DFT results

[r²SCAN] MgCo₆As₃P (P6̄m2): nearest-neighbour bond length d(Co–P) = 2.27 Å, nearest-neighbour bond length d(Co–As) = 2.28 Å, nearest-neighbour bond length d(Mg–As) = 2.75 Å